Crystal & Space group & Case & Functional & Remark & E_vac − E_CBM [eV] \\
\hline
Ga6Te4SeS & - & neutral S-on-Te antisite defect (site 4 of 4) in a sheet, supercell of 60 atoms & HSE & doubtful & 3.53 \\
Hg2ZnSTe2 & P3m1 & (11-20) slab, film thickness 4.4 Å & TASK & - & 3.21 \\